Li2NiSiO4 [Fmm2]
functional: r2SCAN+U
formation energy: -2.35 eV/atom

hafnium selenite [No. 14]
functional: r2SCAN+rVV10
formation energy: -1.84 eV/atom

barium manganese arsenide [No. 139]
functional: DFT (PBE)
formation energy: -0.66 eV/atom

RbBiO3 [No. 65]
functional: r2SCAN+rVV10
formation energy: -1.27 eV/atom

thallium hafnium bromide [No. 225]
functional: r2SCAN+rVV10
formation energy: -1.35 eV/atom

Li2HgSn [F-43m]
functional: r2SCAN+rVV10
formation energy: -0.36 eV/atom

post-perovskite CaPtO3
functional: DFT (r2SCAN)
formation energy: -1.80 eV/atom

Li2ZnB2O5 [P1]
functional: DFT (r2SCAN)
formation energy: -2.34 eV/atom

YZnInS4 [Imma]
functional: r2SCAN+rVV10
formation energy: -1.30 eV/atom

CsTaS3 [No. 186]
functional: DFT (r2SCAN)
formation energy: -1.35 eV/atom

Fe2Co4GaSi [No. 141]
functional: DFT (r2SCAN)
formation energy: -0.36 eV/atom

KB2H7 [Pbca]
functional: DFT (r2SCAN)
formation energy: -0.28 eV/atom

Co2NiB3 [No. 11]
functional: DFT (PBE)
formation energy: -0.35 eV/atom

Tl3AgSe2 [P21/c]
functional: r2SCAN+rVV10
formation energy: -0.33 eV/atom

Ga2P3H3 [No. 9]
functional: DFT (r2SCAN)
formation energy: -0.21 eV/atom

BaSr(O2)2 [I-42d]
functional: DFT (r2SCAN)
formation energy: -1.97 eV/atom